At the hybrid DFT (HSE06) level, AuScSe2 (R-3m, no. 166) shows an E_f of -1.23 eV atom⁻¹.
According to MS-B86bl, IrAgNiCo (Pmm2, no. 25) has an E_f of 0.32 eV atom⁻¹.
At the hybrid DFT (HSE06) level, AuCu2Ir6Ta3 (Immm, no. 71) shows an E_f of -0.51 eV atom⁻¹.
At the DFT (r2SCAN) level, CuCdBa2 (R3m, no. 160) shows an E_f of -0.14 eV atom⁻¹.
At the SevenNet-l3i5 (machine-learned potential) level, ScTiB4 (Immm) shows an E_f of -0.97 eV atom⁻¹.
According to PET-OMat-S+D3(BJ) (machine-learned potential), Hf2Cl4IBr3 (P1, no. 1) has an E_f of -1.86 eV atom⁻¹.
According to SOGGA, VZn2O4 (Fd-3m, no. 227) has an E_f of -1.75 eV atom⁻¹.
At the PET-OMat-S (machine-learned potential) level, Nb2TaMo3 (P4mm) shows an E_f of -0.10 eV atom⁻¹.
At the AM05 level, GaCuTeS (Cc, no. 9) shows an E_f of -0.37 eV atom⁻¹.
According to optB86b-vdW, SnInZn4Zr6 (I4/mmm, no. 139) (remark: doubtful: it includes the strain energy of another functional's geometry) has an E_f of -0.32 eV atom⁻¹.
At the OFR2 level, Mo2W2TaC5 (P3m1, no. 156) shows an E_f of -0.27 eV atom⁻¹.
At the DFT (r2SCAN) level, RhNaRb2H6 (P-3m1, no. 164) shows an E_f of -0.41 eV atom⁻¹.
At the DFT-PBEsol level, LaYSi2 (Amm2, no. 38) shows an E_f of -0.82 eV atom⁻¹.
At the DFT (r2SCAN) level, Zn3Cd2S3Se2 (R3m, no. 160) shows an E_f of -0.84 eV atom⁻¹.
At the DFT (r2SCAN) level, CuAg4NCl2 (Immm, no. 71) shows an E_f of -0.02 eV atom⁻¹.
According to BLYP, AlAu4Mg3 (P4/mmm, no. 123) (remark: doubtful: it includes the strain energy of another functional's geometry) has an E_f of -0.59 eV atom⁻¹.
According to RPA@r2SCAN, GaInTi2 (P4/mmm, no. 123) has an E_f of -0.37 eV atom⁻¹.
According to DFT (LDA), BeHg2SSe2 (P3m1, no. 156) (remark: doubtful: it includes the strain energy of another functional's geometry) has an E_f of -0.33 eV atom⁻¹.
At the r2SCAN+SOC level, GaTaSeCl4 (C2, no. 5) shows an E_f of -1.18 eV atom⁻¹.
According to DFT (LDA), Sn3NbTa2Se6 (P-62m, no. 189) has an E_f of -0.69 eV atom⁻¹.
According to AM05, CuRu3V2 (P4/mmm, no. 123) has an E_f of -0.14 eV atom⁻¹.
At the SCAN+rVV10 level, Zn3PbSe2Te2 (R3m, no. 160) shows an E_f of -0.45 eV atom⁻¹.
According to DFT (LDA), NbTi2Si2 (P4/mbm, no. 127) has an E_f of -0.83 eV atom⁻¹.
At the DFT-PBEsol level, Ag2MgBaSi (I-4m2, no. 119) shows an E_f of -0.21 eV atom⁻¹.